Calculated properties

[HSEsol] Pb11CuSn4Te16 (space group P1): ρ_calc = 7.75 g/cm^3, energy above the lowest-energy combination of other phases = 33 meV per atom
[DFT-r2SCAN] Mo5Ge3C (space group P63/mcm): ρ_calc = 9.34 g/cm^3, energy above the lowest-energy combination of other phases = 78 meV per atom, cohesive energy = 5.34 eV/atom, total density of states (TDOS) at E_F = 0.65 per eV per atom